[LC-ωPBE-D3(BJ)/SMD//B3LYP-D4] Al–N bond cleavage in AlF2(H2O)-NHAl(OH)2(H2O) (a cluster model of AlN) by HF2⁻ in aqueous solution, 3 extra explicit H2O, [etchant] = 1 M, incoming ligand coordinates to the metal first (remark: this method missed its lab check; the change with temperature is unreliable; the metal has fewer neighbors than in many solids, so may react far more easily than its film; the metal may hold too few waters; ωB97M-V's barriers on metals are below measured ones; forms with a further bridge, which can be much lower, were left out): log10 of the Eyring rate per bond in s⁻¹ (80 °C, 1 mol/L of etchant) = 7.4
[HSE06 on r2SCAN geometries] amorphous mixed oxide of indium, gallium and zinc in the atomic proportions 2:1:2, O atom (of a hydroxyl; neighbours Zn at 2.03 Å (which has 5 O), Zn at 2.20 Å (4 O), In at 2.28 Å (5 O); H at 0.968 Å; 0.97 Å from the defect) at interstitial H (charge +1; as a hydroxyl; nearest metals Zn at 2.5 Å, Zn at 2.6 Å, In at 2.8 Å, In at 2.8 Å and In at 3.2 Å) (remark: such values missed their lab check; a learned potential made the glass; includes a lasting rearrangement of the glass): quadrupole coupling C_Q of ¹⁷O = -5.96 MHz, field-gradient asymmetry η = 0.55
[r2SCAN] SiGe (F-43m) with Zn on 1.56% of the Ge sites (3.7×10²⁰ cm⁻³), ordered alloy, periodic array of neutral dopants, at the undoped r2SCAN lattice, no spin-orbit coupling (remark: not checked against measurements): Fermi level below the valence band edge (undoped host with as many holes in jellium) = 0.295 eV
[RPBE//rev-vdW-DF2] CH3O on acac-precovered Ru(10-15) (1.8 acac/nm²), 1.69 nm² cell, acac: acetylacetonate (remark: the same calculation in rev-vdW-DF2 missed its lab check on clean surfaces; the clean surface's cell may differ in width): change in adsorption energy from the clean surface (positive if weaker) = 0.08 eV
[transition-state theory on r2SCAN+rVV10] lone Mg ad-atom on Re(0001) (remark: this method missed its lab check on barriers; only a scale, as the barrier is under 3 kT): rate per path of hopping in the easiest direction (250 °C) = 2.4e+11 s⁻¹, rate per path of hopping in the easiest direction (400 °C) = 4.2e+11 s⁻¹
[ωB97M-V/C-PCM//B3LYP-D4] H3PO4 attack on a HfF3-OHf(OH)3 cluster representing HfO2 with Hf–O bond rupture in aqueous medium, 3 extra explicit H2O, [etchant] = 1 M, incoming ligand coordinates to the metal first (remark: this method missed its lab check; in ωB97M-V/SMD it lies below a neighboring minimum, so is no barrier from that side; includes the metal's uptake of water; the metal may hold too few waters; forms with a further bridge, which can be much lower, were left out): Gibbs energy of the first transition state relative to the separated reactants (Hf-O forms, 25 °C) = -146.9 kJ/mol
[PBE0-D3(BJ)//ωB97X-D3(BJ)] gaseous Mo(N(CH3)2)Br3 (remark: the singlet is spin-contaminated, so the true gap may be twice this): energy of the singlet relative to the triplet = 29.6 kJ/mol
[RPBE//r2SCAN+rVV10] clean (110) face of GaSb, reaction SiH4(g) → SiH3* + H* (dissociative adsorption; SiH3 goes to the Ga atom and H to the Sb atom) at two bonded surface atoms (bare Ga and bare Sb), surface supercell of 1.58 nm² (remark: r2SCAN+rVV10 missed its lab check on barriers): activation barrier (from the adsorbed state) = 1.18 eV, transition-state energy (relative to the separated reactants) = 1.30 eV, reverse barrier = 0.60 eV, overall barrier (largest rise from any state to a later one) = 1.30 eV
[r2SCAN] oxygen vacancy near the interface between Al2O3 and As-terminated GaAs(001), a-Al2O3, 1.8 Å from interface 1 = upper As-terminated GaAs(001) surface in contact with Al2O3, 3×Al coordination (remark: one site in one model; one charge is only metastable; the glass itself may hold the carrier; the same calculation in HSE06 missed its lab check): transition level above valence band of GaAs (0/-1) = 1.24 eV
[HSE06 on r2SCAN geometries] amorphous Ga-Zn mixed oxide with a molar Ga-to-Zn ratio of 5:1, O atom (bonded to 3 Ga; 3.81 Å from the defect) at an O vacancy (charge +2; the missing O was bonded to 3 Ga; nearest metals Ga at 1.9 Å, Ga at 2.8 Å, Ga at 2.9 Å, Ga at 3.1 Å and Ga at 3.6 Å) (remark: such values missed their lab check; a learned potential made the glass; includes a lasting rearrangement of the glass): quadrupole coupling C_Q of ¹⁷O = 5.55 MHz
[LDA] wurtzite GaN with P on 8.33% of the anion sites, stress-free, Ga48P4N44 cell, single domain (remark: not checked against measurements): elastic constant C11 = 334 GPa, elastic constant C12 = 127 GPa, elastic constant C13 = 93 GPa, elastic constant C33 = 378 GPa, elastic constant C44 = 88 GPa
[harmonic transition-state theory on optB88-vdW//rev-vdW-DF2] reaction Rh(cod)(Cp)* → Rh(cyclo[CH2CH2CHCHCH2CHCHCH])(Cp)* + H* on Rh(211) precovered with 7.9 NH per nm², 1.78 nm² cell, cod: 1,5-cyclooctadiene (remark: the same calculation in rev-vdW-DF2 missed its lab check on clean surfaces' barriers; any barrier to entering the layer is left out; may be too fast, as any rise to the separated fragments isn't counted): log10 of the reaction probability per collision from the gas (300 °C, if the layer doesn't block it) = -5.4
[PBEsol ΔSCF on r2SCAN+rVV10 geometries] chlorinated rutile TiO2(110), with 2.6 terminal Cl and 2.6 bridging Cl per nm², surface Ti atom (bonded to 5 O, and to S of the adsorbate; 2.6 Å below the adsorbate-free surface's top heavy atom) beside intact adsorbed EtSH, coverage 0.87 per nm² (remark: its lab check passed, but had no case like this; the substrate's Ti line converged slowly; less sure, as electrons probably drifted into a level that the hole pulls down; less sure for a transition metal in a compound): core-level Ti 2p3/2 binding-energy shift (relative to the substrate's own line) = -0.10 eV
[RPBE//rev-vdW-DF2] the reaction Ir(MeCp)(cod)* + O* → Ir(cyclo[CCH2CH2CHCHCH2CH2CH])(MeCp)* + OH* on Ir(111) precovered with 5.0 O per nm², 1.61 nm² cell, cod: 1,5-cyclooctadiene: activation barrier from the separately adsorbed reactants = 1.65 eV
[r2SCAN+rVV10] hydroxylated α-Al2O3(0001), with 15.3 bridging OH per nm², reaction O-H* + (O)2MoF4* → (O)3MoF3* + HF (later ligand exchange; following O-H* + MoF6 → O-MoF5* + HF and then O-H* + O-MoF5* → (O)2MoF4* + HF; the grafted Mo is bonded to two O and one OH of the surface), 1.37 nm² cell (remark: this method missed its lab check on barriers; the path ends above the lowest product, and the step's own rise may be far lower): overall barrier (largest rise from any state to a later one, desorption included) = 1.06 eV
[r2SCAN] La/Ta co-substituted Pca2₁ ZrO2 (La on 6.25% of cation sites, Ta on 6.25% of cation sites), (001)-oriented film at -2% epitaxial strain, biaxial, one Zr28La2Ta2O64 special quasirandom structure, uniform switching in which polar layers become spacers and vice versa (remark: not checked against measurements): switching barrier = 31.5 meV per formula unit, energy of the reversed state relative to the start, with the dopants left in place = -3.8 meV per formula unit, spontaneous polarization (half the charge switched along c) = 56.2 μC/cm²
[HSE06 on r2SCAN geometries] amorphous InGaZnO4 (cooled at 270 K/ps), Ga atom (bonded to 4 O; 3.47 Å from the defect) at an O vacancy with one H 3.5 Å away (charge -1; as H on metal; the missing O was bonded to 1 In and 3 Zn; the metals nearest to the vacant site are In at 1.6 Å, In at 1.8 Å, Zn at 2.0 Å, Zn at 3.6 Å and In at 3.9 Å) (remark: such values missed their lab check; a learned potential made the glass; metals trap two of the electrons, and in HSE06 such forms are almost never as stable as charge +1; includes a lasting rearrangement of the glass): quadrupole coupling C_Q of ⁷¹Ga = -11.3 MHz
[r2SCAN on r2SCAN+rVV10 geometries] a-SiOₓ (x = 1.75, Si40O70 model), reaction Si-Si + NH3 → Si-NH2 + H-Si of one molecule with one Si-Si bond, for one 2.32 Å bond taken as typical, between an attacked Si with 3 O and 1 Si nearest neighbours and a leaving Si with 2 O and 2 Si at 106°, 106° and 117° to the bond (remark: barely checked against measurements; the glass is a bond-switching model; other bonds change too; probably about 0.2 eV too low, to judge by coupled cluster on molecules; includes the molecule's move from another atom, where it may react more easily; the search may have missed a lower form): activation barrier (from the molecule's lowest state beside the bond) = 2.99 eV
[r2SCAN] zinc blende gallium phosphide (F-43m), S–vacancy defect pair (S_P–Va_Ga), ground-state structure at each charge state q (remark: the spin is unsure; not checked against measurements): lowest principal value of the elastic dipole (positive if it expands the crystal) (charge 0) = -7.0 eV, middle principal value of the elastic dipole (positive if it expands the crystal) (charge 0) = -7.0 eV, highest principal value of the elastic dipole (positive if it expands the crystal) (charge 0) = 0.8 eV
[RPBE//rev-vdW-DF2] CH2CH2OH on acac-precovered Mo(110) (2.3 acac/nm²), 1.75 nm² cell, acac: acetylacetonate (remark: the same calculation in rev-vdW-DF2 missed its lab check on clean surfaces; the layer has a lower arrangement that the search missed): formation energy (against CH4(g), H2O(g) and H2(g)) = 2.88 eV
[HSE06] O vacancy near the interface of monoclinic-phase ZrO2(001) on an amorphous SiO2 layer, within a-SiO2, 6.2 Å beyond interface 2, first shell of 2 Si (remark: one site in one model; includes a wider rearrangement of the stack; not converged with the cell's size; this method missed its lab check; includes rebonding): mass-weighted displacement ΔQ between the charge states (+2/0) = 17.8 amu^½ Å
[HSE06-D3(BJ)//r2SCAN+rVV10] Br-terminated Ge(111) (one Br per surface Ge atom), etch step (*Ge)3GeBr + HF(g) → (*Ge)2GeBrF + *GeH (HF breaking the Ge-Ge back bond), in-plane cell area of 1.25 nm² (remark: its k-points omit Γ, so the gap may be too wide): calculated gap of the thin slab with its surface states (before the step) = 1.68 eV, highest occupied level of the slab (before the step, relative to vacuum) = -6.07 eV, lowest unoccupied level of the slab (before the step, relative to vacuum) = -4.39 eV
[ωB97M-V/SMD//B3LYP-D4] neutral hydrolysis of the P–O bond in PO(OH)2-OSi(OH)3 (a cluster model of phosphosilicate glass) in aqueous solution, model with 3 extra explicit waters, reacting associatively in pure water (remark: this method missed its lab check): electronic energy of the product complex relative to the separated reactants = -71.8 kJ/mol
[r2SCAN+rVV10] B2H6 on the bare palladium (111) surface, molecular adsorption, coverage 0.95 nm⁻² (remark: this method missed its lab check; at best metastable, as a reacted form is lower in r2SCAN+rVV10): adsorption energy (negative if bound) = -0.91 eV